DFT results

PBEsol + defect scattering theory predicts that calcium disilicide (No. 166) (remark: not checked against measurements; this defect holds the excess only below a site fraction of about 1e-03 at 400 °C) has a vacancy resistivity per at.% of Si in excess of stoichiometry, dilute limit, for vacant Ca sites of 46.6 μΩ cm. ωB97M-V//ωB97X-D3(BJ) predicts that the gas-phase dissociative ionization e⁻ + TaCl3(NMe2) → TaCl3⁺ + NMe2 + 2 e⁻ (remark: not checked against measurements) has a thermochemical onset at 0 K of 11.39 eV.